First-principles data

| formula | space group | functional | calculated band gap [eV] |
|---|---|---|---|
| Cd4P2I3 | Pbca | LAK | 1.95 |